Simulation summary

1. SiC (space group P-6m2): PET-OMat-S (machine-learned potential) total-energy difference E − E_R3m 1316 meV per atom
2. MgZnO2 (space group P3m1): DFT (PBE) total-energy difference E − E_R3m -14.70 meV per atom